BaCu2GeSe2S2 in No. 40 by DFT-r2SCAN → mass per unit volume 4.88 g/cc, energy relative to competing phases 14 meV per atom, atomisation energy per atom 3.99 eV/atom
Sr4Ti5O14 in No. 12 by r2SCAN+U → mass per unit volume 4.94 g/cc
Y3GaS2 in Immm by DFT-r2SCAN → mass per unit volume 4.88 g/cc, energy relative to competing phases 14 meV per atom, atomisation energy per atom 5.30 eV/atom, Fermi-level density of states 0.18 per eV per atom
MgTe in Pnnm by DFT-r2SCAN → mass per unit volume 3.62 g/cc, atomisation energy per atom 3.02 eV/atom [experiment: MgTe (phase not stated): density 3.86 g/cm³ (hexagonal), cohesive energy 571 kJ/mol, or 2.96 eV per atom (heats of formation)]
TiSe2S in No. 11 by DFT-r2SCAN → mass per unit volume 4.35 g/cc, energy relative to competing phases 42 meV per atom, atomisation energy per atom 4.18 eV/atom
NaBaZrSbO6 in No. 146 by DFT-r2SCAN → mass per unit volume 5.78 g/cc, energy relative to competing phases 8 meV per atom, atomisation energy per atom 5.52 eV/atom
LiAlC in No. 166 by DFT-r2SCAN → mass per unit volume 2.47 g/cc, energy relative to competing phases 6 meV per atom, atomisation energy per atom 4.49 eV/atom
Co2Si3Te3 in R-3 by r2SCAN+rVV10 → mass per unit volume 6.29 g/cc, energy relative to competing phases 139 meV per atom, atomisation energy per atom 4.14 eV/atom